First-principles data

breakdown of CCHCHCC already adsorbed on molybdenum (111) into CHCC* and CHC* by RPBE//rev-vdW-DF2 (remark: a much lower path may exist) -> intrinsic activation energy of the surface step, from the adsorbed reactant 1.32 eV
gaseous P(SiH3)3, name: tris(silyl)phosphine by ωB97X-D3(BJ) -> stockholder (Hirshfeld) charge on P -0.15 e, Hirshfeld charge on each silyl ligand 0.05 e
gas-phase reaction [Be(NH2)2]2 → 2 Be(NH2)2 by a collision-limit estimate on PBE0-D3(BJ) (remark: not checked against measurements) -> log10 of the upper limit to the high-pressure-limit rate constant (s⁻¹) at 200 °C -4.7, log10 of the upper limit to the high-pressure-limit rate constant (s⁻¹) at 300 °C -0.6, log10 of the upper limit to the high-pressure-limit rate constant (s⁻¹) at 400 °C 2.2
alpha-quartz SiO2 (P3221), S on O's site next to a vacancy of O, net spin 1 μB at charge -1 and 0 μB at charge -2, in a metastable form at charge -1 by DD-r²SCAN (remark: the same atoms are lower as another defect; it has rearranged away from the named sites; such values missed their lab check) -> Franck–Condon relaxation energy in charge state -1 after a vertical transition from charge state -2 3.40 eV, Franck–Condon relaxation energy in charge state -2 after a vertical transition from charge state -1 2.30 eV
a-Si3N4 with an areal density of 4.3 per nm² for NH2 and 4.3 per nm² for NH, reaction N-H* + Ru(tmm)(CO)3 → N-Ru(CO)3(tmm·H)* (Ru(tmm)(CO)3 = tricarbonyl(trimethylenemethane)ruthenium) at a full inhibitor layer of benzoic acid (bound by PhCOOH + NH2* → C7H5O2* + NH3; 4.3 per nm²), less one molecule per cell,, 10 Pa gas pressure, 1.16 nm² cell by transition-state theory on rev-vdW-DF2//r²SCAN+rVV10 (remark: not checked against measurements; from a constrained structure, not a true saddle; its edge-sharing tetrahedra may be unusually reactive; one patch of a glass that a learned potential made; the product can fall back, so it assumes a further step that takes 1 s; the slab has a lower form; the true top may be higher; with estimated vibrations) -> log10 of net reaction events per site per second at 150 °C, disregarding competing reactions -36.9, log10 of net reaction events per site per second at 250 °C, disregarding competing reactions -32.5, log10 of net reaction events per site per second at 350 °C, disregarding competing reactions -29.4
loss of Br⁻ from gaseous GaBr3(C2H4)⁻ to give GaBr2(C2H4) by ωB97M-V//ωB97X-D3(BJ) (remark: not checked against measurements) -> E_diss at 0 K 2.32 eV
H2 adsorbed on Ir(111) precovered with 2.5 (MeCp) per nm², 1.61 nm² cell by rev-vdW-DF2 (remark: this method missed its lab check on clean surfaces) -> adsorption energy, with more negative values meaning stronger binding -0.07 eV
t-Hf0.5Zr0.5O2 (101) slab in vacuum (P42/nmc, 5 cation layers), 1 H2O adsorbed on each side of the slab per 45 Å² cell, Hf and Zr on alternating planes, indexed to a 3.6 × 3.6 × 5.2 Å bulk cell by r²SCAN+rVV10 (remark: not checked against measurements) -> excess energy over the bulk monoclinic (P21/c) polymorph and free H2O molecules at 0 K 338.1 meV per cation, parent-crystal ΔE vs. bulk monoclinic (P21/c) 94.9 meV per cation
aqueous cleavage of the B-N bond of B(OH)2-NHBH2 (a cluster model of boron nitride) by OH⁻, 3 additional explicit water molecules, 1 M etchant, associative mechanism by B3LYP-D4/C-PCM (remark: this method missed its lab check) -> Gibbs free energy increase at 25 °C between the two points that define the ωB97M-V barrier 73.9 kJ mol⁻¹
In-Ga-Zn oxide (amorphous, 2:1:3 metal atomic ratio), In atom (bonded to 5 O; to 4 O without the defect; 3.79 Å from the defect) at interstitial H (charge -1; as H on metal; nearest metals Zn at 1.6 Å, Zn at 1.9 Å, Zn at 2.8 Å, Zn at 3.0 Å and In at 3.1 Å) by r²SCAN (remark: not checked against measurements; a learned potential made the glass; the structure isn't a minimum in HSE06; usually not the lowest form at this charge; without the cell's charged background, about 0.2 eV higher per unit of positive charge; with the core hole its sign may differ) -> initial-state In 1s core-level binding energy shift relative to the In average in the defect-free film 0.19 eV, ΔEB(In 1s, initial state) with respect to the same site in the defect-free cell -0.21 eV
dissociation of adsorbed SiClF2 into adsorbed SiClF and F on Ni/Si-terminated NiSi(010) (b < a < c setting) by harmonic transition-state theory on RPBE//rev-vdW-DF2 -> log10 of the rate constant of the forward reaction in s⁻¹ at 200 °C 8.3, log10 of the rate constant of the forward reaction in s⁻¹ at 300 °C 9.1, log10 of the rate constant of the forward reaction in s⁻¹ at 400 °C 9.7, lg(k_rev/s⁻¹) at 300 °C, site-normalised, unit coverages 5.4
amorphous In-Ga oxide (In:Ga = 3:1), O atom (bonded to 2 In and 1 Ga at 1.84 to 2.17 Å), defect-free, quenched sample 1 by LAK on r²SCAN geometries (remark: such values missed their lab check; a learned potential made the glass) -> C_Q (e²qQ/h) of ¹⁷O 4.58 MHz